Compound & Space group & Case & Theory & Mean atomic volume [Å^3/atom] \\
\hline
La$_{2}$Zn$_{2}$AsSbO$_{2}$ & P4mm & (001) plane strained biaxially by +1.6% & MACE-MPA-0 (machine-learned potential) & 20.5 \\